Simulation summary

r2SCAN+U run on PrMnGeO5 in P-1 (remark: 4f moments left out) finished: d ln M/d ln V = 0.20, K = 129 GPa
DFT (r2SCAN) run on V2Ni9As in P4/mmm finished: d ln M/d ln V = 3.21, K = 217 GPa